DFT results

According to r2SCAN, Au2NiAl (space group P4mm, no. 99) has a reflectance (450 nm) of 50 %, a reflectance (550 nm) of 59 %, a reflectance (633 nm) of 66 % and a reflectance (650 nm) of 68 %.

According to r2SCAN, Sr2PdGa2 (space group C2/m, no. 12) has a reflectance (450 nm) of 52 %, a reflectance (550 nm) of 60 %, a reflectance (633 nm) of 63 % and a reflectance (650 nm) of 63 %.

At the r2SCAN level, Ba2MgAu4Sn3 (space group P-4m2, no. 115) shows a reflectance (450 nm) of 51 %, a reflectance (550 nm) of 58 %, a reflectance (633 nm) of 55 % and a reflectance (650 nm) of 54 %.

At the r2SCAN level, Ca2Au3Sn (space group Fmmm, no. 69) shows a reflectance (450 nm) of 47 %, a reflectance (550 nm) of 48 %, a reflectance (633 nm) of 64 % and a reflectance (650 nm) of 67 %.

At the r2SCAN level, Pd2AuSn2 (space group P3m1, no. 156) shows a reflectance (450 nm) of 53 %, a reflectance (550 nm) of 63 %, a reflectance (633 nm) of 67 % and a reflectance (650 nm) of 67 %.

At the r2SCAN level, BaNi2Al (space group Pmmn, no. 59) shows a reflectance (450 nm) of 52 %, a reflectance (550 nm) of 54 %, a reflectance (633 nm) of 52 % and a reflectance (650 nm) of 53 %.

At the r2SCAN level, ordered SrAg2Ga0.5Al1.5 (space group P-4m2, no. 115) shows a reflectance (450 nm) of 67 %, a reflectance (550 nm) of 76 %, a reflectance (633 nm) of 75 % and a reflectance (650 nm) of 76 %.

At the r2SCAN level, La2Rh2Al3 (space group C2/m, no. 12) shows a reflectance (450 nm) of 49 %, a reflectance (550 nm) of 52 %, a reflectance (633 nm) of 56 % and a reflectance (650 nm) of 57 %.

According to r2SCAN, Sr2Pt2Sn (space group C2/c) has a reflectance (450 nm) of 46 %, a reflectance (550 nm) of 51 %, a reflectance (633 nm) of 53 % and a reflectance (650 nm) of 54 %.

According to r2SCAN, Mg3Pd4Ga2 (space group P-3m1) has a reflectance (450 nm) of 31 %, a reflectance (550 nm) of 56 %, a reflectance (633 nm) of 68 % and a reflectance (650 nm) of 71 %.

According to r2SCAN, La2CuZn3Al4 (space group P-4m2) has a reflectance (450 nm) of 56 %, a reflectance (550 nm) of 56 %, a reflectance (633 nm) of 56 % and a reflectance (650 nm) of 56 %.

At the r2SCAN level, Mg4IrPd2 (space group R-3m, no. 166) shows a reflectance (450 nm) of 57 %, a reflectance (550 nm) of 64 %, a reflectance (633 nm) of 66 % and a reflectance (650 nm) of 66 %.

At the r2SCAN level, Ni4BP (space group P4/mmm) shows a reflectance (450 nm) of 49 %, a reflectance (550 nm) of 52 %, a reflectance (633 nm) of 58 % and a reflectance (650 nm) of 58 %.

According to r2SCAN, CaMgPt2Ga2 (space group P-3m1, no. 164) has a reflectance (450 nm) of 44 %, a reflectance (550 nm) of 67 %, a reflectance (633 nm) of 60 % and a reflectance (650 nm) of 60 %.

According to r2SCAN, Nb4CoNi (space group I422, no. 97) has a reflectance (450 nm) of 58 %, a reflectance (550 nm) of 60 %, a reflectance (633 nm) of 64 % and a reflectance (650 nm) of 64 %.

At the r2SCAN level, EuZn2As2 (space group P-3m1, no. 164) shows a reflectance (450 nm) of 40 %, a reflectance (550 nm) of 39 %, a reflectance (633 nm) of 35 % and a reflectance (650 nm) of 35 %.

At the r2SCAN+rVV10 level, In2SnSe4 (space group C2/m, no. 12) shows a reflectance (450 nm) of 38 %, a reflectance (550 nm) of 36 %, a reflectance (633 nm) of 34 % and a reflectance (650 nm) of 34 %.

According to r2SCAN, Sr2Pd3Si2 (space group C2/m, no. 12) has a reflectance (450 nm) of 39 %, a reflectance (550 nm) of 44 %, a reflectance (633 nm) of 49 % and a reflectance (650 nm) of 52 %.

At the r2SCAN level, Zr3Rh2Ir (space group Cmmm) shows a reflectance (450 nm) of 35 %, a reflectance (550 nm) of 37 %, a reflectance (633 nm) of 55 % and a reflectance (650 nm) of 56 %.

At the r2SCAN level, CaAu10In (space group Pmmm, no. 47) shows a reflectance (450 nm) of 53 %, a reflectance (550 nm) of 56 %, a reflectance (633 nm) of 65 % and a reflectance (650 nm) of 66 %.

According to r2SCAN, ZrRu4Ga3 (space group R-3m, no. 166) has a reflectance (450 nm) of 46 %, a reflectance (550 nm) of 48 %, a reflectance (633 nm) of 46 % and a reflectance (650 nm) of 46 %.

At the r2SCAN level, LiPd2Sn (space group Fm-3m, no. 225) shows a reflectance (450 nm) of 35 %, a reflectance (550 nm) of 54 %, a reflectance (633 nm) of 73 % and a reflectance (650 nm) of 76 %.

At the r2SCAN level, Sr2Pd4Zn3Al (space group P-4m2, no. 115) shows a reflectance (450 nm) of 54 %, a reflectance (550 nm) of 68 %, a reflectance (633 nm) of 69 % and a reflectance (650 nm) of 69 %.

According to r2SCAN, BaMn2Al9 (space group P6/mmm, no. 191) has a reflectance (450 nm) of 52 %, a reflectance (550 nm) of 54 %, a reflectance (633 nm) of 56 % and a reflectance (650 nm) of 56 %.